Computed values

1. α-cristobalite SiO2(101) with 4.9 single silanols per nm², reaction O-AlMe(OiPr)* + O3 → O-AlMe(OCMe2-OOOH)* (oxidant's insertion; following O-H* + AlMe2(OiPr) → O-AlMe(OiPr)* + CH4; the grafted Al is bonded to one O and one OH of the surface), 1.63 nm² cell: RPBE//r2SCAN+rVV10 (remark: not checked against measurements) E$_{ads}$ of the unreacted molecule (negative = bound) 0.08 eV, energy of the product at the best site found, relative to the separated reactants -1.50 eV
2. hydrogen-covered silicon (001) 2×1 surface, reaction Si2H6(g) + H* → SiH3* + SiH4(g) (exchange with a surface group; the molecule's Si atom gives one of its own H atoms to the leaving group, and takes the surface's) at a surface Si atom, surface supercell of 2.36 nm²: ωB97M-V//r2SCAN+rVV10 with a CCSD(T) cluster correction (remark: not checked against measurements) E$_{ads}$ of the unreacted molecule (negative = bound) -0.47 eV, reaction energy from separated reactants to separated products -0.34 eV, reaction energy from separated reactants to adsorbed products, before desorption -0.53 eV, energy of desorption of the gaseous product 0.18 eV